| compound | space group | theory | result |
|---|---|---|---|
| monoclinic Cu2SiS3 | Cc, No. 9 | r2SCAN meta-GGA | ⟨q_Bader⟩(Cu) 0.55 e; ⟨q_Bader⟩(Si) 2.56 e; ⟨q_Bader⟩(S) -1.22 e |
| Sn3Rh2Ba | Cmcm, No. 63 | r2SCAN meta-GGA | ⟨q_Bader⟩(Ba) 1.20 e; ⟨q_Bader⟩(Rh) -0.80 e; ⟨q_Bader⟩(Sn) 0.13 e |